When the initial uptake of tetrakis(dimethylamido)hafnium with no inhibitor on clean Ru(0001) surface versus an a-HfO2 surface with 6.7 OH groups per nm² (under 10 Pa of precursor) is calculated with transition-state theory on rev-vdW-DF2//r²SCAN+rVV10 (no better than guessing on published processes) (remark: this method missed its lab check on sticking probabilities; first steps on ideal surfaces, not a film's selectivity; one patch of a glass that a learned potential made; this approach missed its lab check on selectivity; uptake on Ru(0001) may be too high), the log10 of the uptake rate on Ru(0001) over that on HfO2 (150 °C) is 0.0, the log10 of the uptake rate on Ru(0001) over that on HfO2 (250 °C) is 0.0 and the log10 of the uptake rate on Ru(0001) over that on HfO2 (350 °C) is 0.2.